{"formula": "Fe4Co", "sg": "P-3m1", "case": "(10-10) surface, 4.2 Å film", "xc": "HSE06 hybrid DFT", "remark": "doubtful: the cells may differ in a second way, such as a distortion that only some of them made, so their differences needn't come from the stated change", "WF [eV]": 4.66}
{"formula": "TaAgS2", "sg": "P63/mmc", "case": "(10-10) surface, 14.2 Å film", "xc": "r2SCAN meta-GGA", "WF [eV]": 4.40}
{"formula": "TaNbSi", "sg": "Fmmm", "case": "(110) surface, 4.4 Å film", "xc": "DFT (PBEsol)", "WF [eV]": 4.04}
{"formula": "MgCoO3", "sg": "R-3", "case": "(0001) surface, 13.5 Å film", "xc": "DFT (PBEsol)", "WF [eV]": 6.64}
{"formula": "CuAl8", "case": "(100) film, about 8 Å thick ({110} on the underlying cubic axes), with Ti for the outermost Al", "xc": "DFT (PBEsol)", "WF [eV]": 3.66}
{"formula": "AgBrCl", "case": "V_{Cl}^0 in a sheet, simulation box of 36 atoms", "xc": "HSE06 hybrid DFT", "remark": "doubtful: the run may have ended in a false, metastable or unconverged electronic or spin state", "WF [eV]": 6.89}
{"formula": "Nb5In", "sg": "No. 123", "case": "(101)-oriented surface, 9.6 Å thick film", "xc": "TASK", "WF [eV]": 3.07}
{"formula": "Ta3WMo2", "sg": "No. 65", "case": "(100)-oriented surface, 11.5 Å thick film", "xc": "r2SCAN meta-GGA", "WF [eV]": 4.80}
{"formula": "TiHf2NbO8", "sg": "No. 65", "case": "(010)-oriented surface, 10.2 Å thick film", "xc": "r2SCAN meta-GGA", "WF [eV]": 3.96}
{"formula": "ZrNbRu2", "sg": "No. 225", "case": "(110)-oriented surface, 4.5 Å thick film", "xc": "DFT (PBEsol)", "WF [eV]": 4.12}
{"formula": "V8Ir", "sg": "I4/mmm", "case": "(110) surface, 6.3 Å film", "xc": "HSE06 hybrid DFT", "WF [eV]": 4.84}
{"formula": "uranium diarsenide", "sg": "No. 62", "case": "(010)-oriented surface, 7.6 Å thick film", "xc": "r2SCAN meta-GGA", "WF [eV]": 4.26}
{"formula": "Pd7Cu4Ga", "sg": "P-3m1", "case": "(10-10) surface, 3.7 Å film", "xc": "HISS", "WF [eV]": 4.55}
{"formula": "ζ-V4C3", "case": "(11-20)-oriented surface, 4.3 Å thick film", "xc": "r2SCAN meta-GGA", "WF [eV]": 3.94}
{"formula": "YTaN2", "sg": "No. 166", "case": "(10-10)-oriented surface, 5.6 Å thick film", "xc": "N12", "WF [eV]": 3.36}
{"formula": "CaYAuGe", "sg": "No. 216", "case": "(110)-oriented surface, 10.1 Å thick film", "xc": "DFT (PBEsol)", "WF [eV]": 3.35}
{"formula": "Au3In3Sn2", "case": "(110) film, about 10 Å thick ({110} on the underlying tetragonal axes)", "xc": "HSE06 hybrid DFT", "WF [eV]": 4.34}
{"formula": "Nb2Co3Sn", "case": "(10-10)-oriented slab, around 9 Å in thickness, indices relative to the ordered structure's axes", "xc": "HSE03+SOC", "WF [eV]": 4.24}
{"formula": "HfRu2Ge", "sg": "No. 225", "case": "(110)-oriented surface, 6.6 Å thick film", "xc": "BLYP", "WF [eV]": 3.66}
{"formula": "ScPtGe", "sg": "Pnma", "case": "(001) surface, 7.4 Å film", "xc": "r2SCAN+SOC", "WF [eV]": 3.55}
{"formula": "PdAg2F5", "sg": "No. 15", "case": "(100)-oriented surface, 10.0 Å thick film", "xc": "HSE06 hybrid DFT", "WF [eV]": 5.94}
{"formula": "Fe2CoGe", "sg": "F-43m", "case": "(110) surface, 4.0 Å film", "xc": "r2SCAN+rVV10", "WF [eV]": 4.70}
{"formula": "IrCo2Al", "sg": "No. 123", "case": "(110)-oriented surface, 5.5 Å thick film", "xc": "HSE06 hybrid DFT", "WF [eV]": 4.43}
{"formula": "CoPt5", "case": "(110)-oriented slab, thickness ≈ 8 Å, indexed as {100} in the underlying cubic cell, Ni substituted for the outermost Co", "xc": "DFT-LDA", "WF [eV]": 5.63}
{"formula": "NiBiTe", "sg": "No. 156", "case": "(11-20)-oriented surface, 16.0 Å thick film", "xc": "HSE06 hybrid DFT", "WF [eV]": 4.68}
{"formula": "AgCu3", "sg": "P4/mmm", "case": "(110) surface, 7.6 Å film", "xc": "HSE03", "WF [eV]": 4.20}
{"formula": "CeCoGe3", "sg": "No. 107", "case": "(100)-oriented surface, 4.3 Å thick film", "xc": "r2SCAN meta-GGA", "WF [eV]": 4.42}
{"formula": "AgIn5", "sg": "No. 123", "case": "(110)-oriented surface, 9.2 Å thick film", "xc": "r2SCAN meta-GGA", "WF [eV]": 4.05}
{"formula": "Ca3Mg4Y2", "sg": "No. 164", "case": "(0001)-oriented surface, 10.2 Å thick film", "xc": "HISS", "WF [eV]": 2.70}
{"formula": "Hf2Zr3N4", "sg": "No. 164", "case": "(10-10)-oriented surface, 11.1 Å thick film", "xc": "HSE06 hybrid DFT", "WF [eV]": 3.50}
{"formula": "MgIrZn", "case": "(110)-oriented slab, ~9 Å thick, outermost Mg replaced by In", "xc": "DFT (PBEsol)", "WF [eV]": 4.68}
{"formula": "Ca2In3", "sg": "No. 43", "case": "(100)-oriented surface, 10.8 Å thick film", "xc": "MS-PBEl", "WF [eV]": 3.22}